Calculated properties

r²SCAN+rVV10 with HSE06 band edges gives a native Se interstitial in Ga$_2$TeSe$_2$ (space group No. 109) (remark: further charges may be stable) a zero phonon line (hole capture at charge -2) of 2.03 eV, a relaxation energy (hole capture at charge -2) of 0.36 eV, a mean phonon energy (hole capture at charge -2) of 17 meV, a lower bound on the Huang Rhys factor (hole capture at charge -2) of 21.5, a classical barrier to nonradiative capture (hole capture at charge -2) of 1.96 eV and an emission peak if radiative (hole capture at charge -2) of 1.67 eV.